First-principles data

[DFT-HSE06] Cu3SbSe4 (space group Pmm2): density of states within about 0.4 eV of the Fermi energy = 0.343 states/eV per atom
[DFT-PBEsol] (111) Mn3Rh surface (space group Pm-3m, cubic), 8.2 Å thick: surface energy γ = 2.60 J m⁻²
[rVV10] Pt4S3Se5 (space group Pm, monoclinic), 2D form, 2-layer: cleavage energy = 0.53 J m⁻²
[PBEsol+DMFT] Cr2GaC (chromium gallium carbide) (space group R3m, rhombohedral), (11-20) face, 4.2 Å thick: calculated energy gap = 0.00 eV; vs experimental value: bulk Cr2GaC (Cr2AlC type, P63/mmc): band gap = 0 eV (a metal, no gap)